Computed values

* lattice diffusion of O in Mo: r2SCAN+rVV10 (remark: the same calculation in r2SCAN missed its lab check) energy of substitutional O relative to the lowest-energy O configuration there 0.38 eV, relative energy of interstitial O, referenced to the most stable O state there 0.00 eV
* O diffusion along the coincidence interface of Cu(111) with N-terminated wurtzite AlN(000-1), matched at 13:9 surface cells, rotated by 13.9°, AlN strained by -2.2% and -2.2%: RPBE (remark: the same calculation in r2SCAN missed its lab check; an idealized interface; the cell's two interfaces act on each other across the thin layer) energy of substitutional O relative to the lowest-energy O configuration there 0.00 eV
* O diffusion along the Σ9 (114)[1-10] symmetric tilt grain boundary in fcc Ir: DFT-r2SCAN (remark: this method missed its lab check) energy of substitutional O relative to the lowest-energy O configuration there 0.00 eV, relative energy of interstitial O, referenced to the most stable O state there 0.24 eV